First-principles data

Crystal	Case	Functional	net spin within the atom's Voronoi cell [electrons]	Site-projected net spin of s character (PAW sphere) [electrons]	Integrated p spin density inside the atomic PAW sphere [electrons]	Integrated d spin density inside the atomic PAW sphere [electrons]
diamond cubic silicon	(Vac_Si–H_i) defect complex, charge 0, spin 1/2, about Cs symmetry, nucleus: Si with 3 Si at 2.34 Å, with the most spin	HSE06	0.520	0.036	0.184	-0.002